{"formula": "Y2Pd3CuSi4", "sg": "P-4m2", "xc": "r²SCAN", "permittivity at 633 nm (ε1)": -2.1, "permittivity at 633 nm (ε2)": 12}
{"formula": "TaWIr2", "sg": "P4/mmm", "xc": "r²SCAN", "permittivity at 633 nm (ε1)": 11, "permittivity at 633 nm (ε2)": 22}